LDA predicts that perovskite-type SrTiO3 with 1 Sr atom and 1 O atom removed from a cell of 8 formula units (lowest arrangement found, stress-free, space group Amm2, pseudocubic axes a ≤ b ≤ c, single domain at 0 K and fixed strain) (remark: the same calculation in r2SCAN+rVV10 missed its lab check; functionals disagree on whether it's polar; the cell is polar, so this may be a frozen ferroelectric's response; omits the quantum motion that keeps real SrTiO3 non-polar) has a secant permittivity along c between ±1 MV/cm of 135, an induced polarisation along the c axis at 1 MV/cm of 11.85 μC/cm2 and an energy-storage density W at E = 1 MV/cm (E ∥ c) of 4.41 J/cm³.

rev-vdW-DF2 gives the band of the Hf-N stretch of N bonded to two C and Hf (mixed with the skeletal bend at N bonded to two C and Hf; the lower in wavenumber of 2 such; 2 modes per cell) at the reacting site before the step O-H* + O-Hf(NEtMe)3* → (O)2Hf(NEtMe)2* + HNEtMe (earlier: Hf(NEtMe)4 binds at O-H and loses NEtMe as HNEtMe) on amorphous SiO2 with 4.1 OH per nm² (1.5 nm² cell) (remark: one small patch, and a learned potential made the glass) an average length of the stretching bonds of 2.054 Å.

LDA predicts that calcium-doped ZrO2, monoclinic P21/c polymorph, 3.12% cation-site substitution, 1.56% of O sites vacant as compensation (epitaxially strained to the (001) plane of the polar phase at +3% biaxial strain, in its own lowest-energy orientation, single Zr31CaO63 SQS) (remark: not checked against measurements) has a shortest edge length of the pseudo-cubic unit cell of 5.078 Å, an intermediate pseudocubic lattice parameter of 5.171 Å and a length of the longest pseudocubic cell edge of 5.370 Å.

DD-r2SCAN gives La on Hf's site next to interstitial H in HfZrO4 in Pc (an ordered alloy, in its lowest form at each charge) (remark: not checked against measurements) a lowest principal elastic dipole moment at charge 0 (positive sign: defect expands the lattice) of 18.4 eV, a second-largest principal component of the elastic dipole tensor for charge state 0 (positive if the defect expands the lattice) of 22.2 eV and an elastic dipole tensor, max. principal value (q = 0, > 0 for expansion) of 23.9 eV.

PBE0-D3(BJ)//ωB97X-D3(BJ) predicts that the gas-phase dissociative ionization e⁻ + WF5(OtBu) → WF4(OtBu) + F⁺ + 2 e⁻ (remark: not checked against measurements) has a thermodynamic threshold energy at 0 K of 22.44 eV.

r2SCAN-D4/SMD//B3LYP-D4 gives water attack facilitated by H3PO4(aq) on the SiN_x model cluster Si(NHSiH3)2(NH2)-NHSiH3 with rupture of the Si–N bond (3 additional explicit water molecules, 1 M etchant, associative mechanism) (remark: this method missed its lab check; probably overstates the barrier, as another protonated group would leave first; another path, with a much lower barrier, may be taken instead; ωB97M-V's Si-N barriers are far below those from measured etch rates) a largest free energy barrier at 25 °C measured from the reactants or any preceding on- or off-pathway minimum of 53.2 kJ mol⁻¹ and a log₁₀(k_TST/s⁻¹) per bond (25 °C, [etchant] = 1 M) of 3.5.

harmonic transition-state theory on RPBE//rev-vdW-DF2 predicts that CH2CH* → CH2* + CH* on Si-terminated CoSi2(111) has a log10 of the forward rate constant in s⁻¹ at 200 °C of -4.7, a log10 of the forward rate constant in s⁻¹ at 300 °C of -1.6, a log10 of the forward rate constant in s⁻¹ at 400 °C of 0.6 and a 300 °C reverse rate constant per site at unit coverages, log10(k/s⁻¹) of 6.8.

transition-state theory on r2SCAN+rVV10 predicts that the reaction [C5HF6O2]* + HfCp(NMe2)3 → NMe2* + [C5HF6O2]Hf(C5H5)(NMe2)2* (HfCp(NMe2)3 = (cyclopentadienyl)tris(dimethylamido)hafnium) at a full inhibitor layer of hexafluoroacetylacetone (enol) (bound by Hhfac → C5HO2F6* + ½ H2; 2.5 per nm²) on bare Ru(0001) (1.57 nm² cell, gas at 10 Pa) (remark: not checked against measurements; from a constrained structure, not a true saddle; with estimated vibrations) has a log10 A (s⁻¹), reaction from the adsorbed state, 250 °C of 8.4 and a log k (base 10, k in s⁻¹) for the surface reaction from the adsorbed state at 250 °C of -28.8.